Calculations on ordered Mg5Al0.5In1.5 (Cm) with PET-MAD-S 1.6 (machine-learned potential) yield an incompressibility of 43 GPa.
Calculations on a (100)-oriented surface of RbNiFeAs2 (I-4m2) (film thickness 5.7 Å) with DFT (LDA) (remark: doubtful: it includes the strain energy of another functional's geometry) yield a surface formation energy of 1.15 J m⁻².
Calculations on the (0001) surface of Mg3Sn (P63/mmc) (7.7 Å film) with DFT-r2SCAN yield a work function of 3.65 eV.
Calculations on HInO2 (Pmn21) with DFT-r2SCAN yield a ΔHf of -1.60 eV per atom.
With DFT-PBE, we obtain for a (010)-oriented surface of LiZrNbCu (Pmm2) (film thickness 10.9 Å) a surface formation energy of 1.33 J m⁻².
Calculations on Bi substituting for Sn in SnSiGe2 (R3m) (under +3% of biaxial strain in the (0001) plane ({111} on the underlying cubic axes), 1 in 7) with DFT (LDA) (remark: doubtful: it includes the strain energy of another functional's geometry) yield a substitution energy E_sub of 0.65 eV.
With DFT-PBEsol, we obtain for Bi2ScTiO6 (R3) a ΔHf of -2.25 eV per atom.
With DFT-PBEsol, we obtain for a substitutional niobium impurity at the tungsten site in ordered W0.5Mo0.5N (P-3m1) (1 of 9 replaced) an a-axis lattice constant of 2.833 angstrom, a lattice parameter c of 5.693 angstrom, an avg. dopant–NN distance (6 neighbors) of 2.179 angstrom and a volume change per atom of 0.350 %.
Calculations on a (100)-oriented surface of Na3HF2 (C2/m) (film thickness 5.0 Å) with DFT-PBE yield an ionization potential of 4.30 eV.
With DFT-PBEsol, we obtain for the (001) surface of fcc Ir (Fm-3m) (7.7 Å film) a density of states within about 0.2 eV of the Fermi energy of 1.456 states/eV per atom.
With PET-MAD-S 1.6 (machine-learned potential), we obtain for a substitutional zinc impurity at the aluminum site (site 1 of 2) in aluminum carbide (Al4C3) (C2/m) (+1.2% (11-20) epitaxial strain, dopant fraction 1/16) a substitution energy E_sub of 2.54 eV.
With PBE+D3(BJ), we obtain for a 2D form of InGaSSe (P63mc) (number of layers: 1) an ionization potential of 5.86 eV.
With Stillinger-Weber (force field), we obtain for CdHgSSe (P3m1) an incompressibility of 57 GPa.
With PBE0@PBE, we obtain for a 2D form of ZrSSe (P-3m1) (4 ML) an ionization potential of 6.64 eV.
With PBE+D3(BJ), we obtain for Sb substituting for S (site 2 of 2) in Pt3S2Se4 (P3m1) (1 in 8) (remark: doubtful: the average over energy may be far from the value at the Fermi level itself, and can even change the other way) a density of states within about 0.4 eV of the Fermi energy of 0.243 states/eV per atom.
Calculations on CsK3Tl4O4 (P1) with DFT-PBEsol yield an εs of 10.6.